{"compound": "F-covered AlN(0001) (3 F per 4 topmost Al)", "system": "intact adsorbed InMe3, surface coverage 1.00 nm⁻²", "method": "r2SCAN on r2SCAN+rVV10 geometries", "remark": "the slab has an unscreened polarization field; partly dissociated, with a bond stretched by over 18%; at best metastable, as a reacted form is lower; a bond of the surface opens", "shift of the vacuum level by the adsorbate (relative to the adsorbate-free surface) [eV]": -1.01}
{"compound": "bare Si0.5Ge0.5(100) in the p(2×2) buckled-dimer reconstruction", "system": "intact adsorbed SiHMe3, surface coverage 0.82 nm⁻²", "method": "r2SCAN on r2SCAN+rVV10 geometries", "remark": "one random arrangement of the alloy", "shift of the vacuum level by the adsorbate (relative to the adsorbate-free surface) [eV]": -0.93}
{"compound": "hydroxylated monoclinic HfO2 (-111) facet with 2.3 terminal OH and 2.3 μ-OH groups per nm²", "system": "adsorbed product of the step O-H* + O-ZnEt* → (O)2Zn* + C2H6 (earlier: ZnEt2 binds at O-H and loses Et as C2H6), surface coverage 0.76 nm⁻²", "method": "r2SCAN on r2SCAN+rVV10 geometries", "remark": "the product may have lower forms", "shift of the vacuum level by the adsorbate (relative to the adsorbate-free surface) [eV]": -0.11}
{"compound": "fluorinated wurtzite ZnO(10-10) slab, 11.9 F per nm²", "system": "intact adsorbed SiMe3(NMe2), surface coverage 0.75 nm⁻²", "method": "r2SCAN on r2SCAN+rVV10 geometries", "remark": "the surface is metastable, as it has a lower form; a bond of the surface opens", "shift of the vacuum level by the adsorbate (relative to the adsorbate-free surface) [eV]": -1.67}
{"compound": "clean monoclinic ZrO2(-111) slab", "system": "intact adsorbed Sn(NMe2)4, surface coverage 0.75 nm⁻²", "method": "r2SCAN on r2SCAN+rVV10 geometries", "shift of the vacuum level by the adsorbate (relative to the adsorbate-free surface) [eV]": -0.29}
{"compound": "hydroxylated α-Al2O3(0001) surface with 15.3 bridging OH groups per nm²", "system": "intact adsorbed Hf(NEtMe)4, surface coverage 0.73 nm⁻²", "method": "r2SCAN on r2SCAN+rVV10 geometries", "shift of the vacuum level by the adsorbate (relative to the adsorbate-free surface) [eV]": -0.18}
{"compound": "dried a-SiO2 with strained, exposed Si atoms and 1.4 free OH groups per nm²", "system": "adsorbed product of the step O-H* + AlMe3 → O-AlMe2* + CH4, surface coverage 0.69 nm⁻²", "method": "r2SCAN on r2SCAN+rVV10 geometries", "remark": "one small patch, and a learned potential made the glass; the surface is metastable, as it has a lower form; the product may have lower forms", "shift of the vacuum level by the adsorbate (relative to the adsorbate-free surface) [eV]": 0.16}
{"compound": "H-terminated Si(111) (one H per top-layer Si atom)", "system": "adsorbed atomic S, surface coverage 0.87 nm⁻²", "method": "r2SCAN on r2SCAN+rVV10 geometries", "remark": "at best metastable, as a reacted form is lower; a bond of the surface opens", "shift of the vacuum level by the adsorbate (relative to the adsorbate-free surface) [eV]": 0.20}